Compound & Symmetry & Case & Method & Remark & Result \\
\hline
PtPS & P213 & (110) surface, 8.2 Å film & MS-B86bl & doubtful: it includes the strain energy of another functional's geometry & surface energy 0.49 J/m2 \\
Y$_4$CuIn & #11 & strontium at the yttrium position (12-fold site), substituted fraction x = 1/16 & DFT-PBEsol & - & substitution energy 0.51 eV \\
SrPtGa & P-6m2 & Si substituting for Ga, 1 in 8 & DFT (r2SCAN) & - & lattice constant a 4.295 Å; lattice constant c 4.533 Å; mean distance from the doped site to its 3 nearest neighbours 2.376 Å; change in volume per atom -0.569 % \\
Ca$_3$Pt$_4$Ga$_4$ & #121 & aluminum at the gallium position, substituted fraction x = 1/12 & DFT (LDA) & - & density of states within about 0.4 eV of the Fermi level 0.337 states/eV per atom \\